{"compound": "non-crystalline In–Ga–Zn oxide with [In]:[Ga]:[Zn] = 5:1:3", "system": "40 In atoms, defect-free, quenched sample 5", "method": "HSE06 on r2SCAN geometries", "remark": "such values missed their lab check, which had only other elements; a learned potential made the glass", "absolute indium-115 quadrupolar coupling C_Q averaged over all indium atoms [MHz]": 217, "⟨abs(C_Q)⟩ of ¹¹⁵In over the 19 sites with 5 In–O bonds each [MHz]": 255, "⟨abs(C_Q)⟩ of ¹¹⁵In over the 19 sites with 6 In–O bonds each [MHz]": 183}
{"compound": "amorphous In-Ga-Zn oxide (In:Ga:Zn = 2:1:2)", "system": "28 In atoms, defect-free, quenched sample 6", "method": "r2SCAN meta-GGA", "remark": "such values missed their lab check, which had only other elements; a learned potential made the glass", "absolute indium-115 quadrupolar coupling C_Q averaged over all indium atoms [MHz]": 189, "⟨abs(C_Q)⟩ of ¹¹⁵In over the 4 sites with 4 In–O bonds each [MHz]": 237, "⟨abs(C_Q)⟩ of ¹¹⁵In over the 13 sites with 5 In–O bonds each [MHz]": 200, "⟨abs(C_Q)⟩ of ¹¹⁵In over the 11 sites with 6 In–O bonds each [MHz]": 160}